Q: What does rev-vdW-DF2 give for Fe3Ni3Se8 (C2/m)?
A: The net spin moment is 0.12 Bohr magnetons per atom.

Task: estimate the WC result for hexagonal close-packed Ni.
Answer: net spin moment 0.65 Bohr magnetons per atom
Measurements on Ni (Fm-3m) find a saturation moment per atom of 0.6 μB (bulk).

Task: estimate the DFT-PBEsol result for Na2Mn3VO8 (R-3m) (at 8 GPa).
Answer: net spin moment 0.66 Bohr magnetons per atom

Q: What does optB88-vdW give for MoVTe4 (P-6m2)?
A: The net spin moment is 0.16 Bohr magnetons per atom.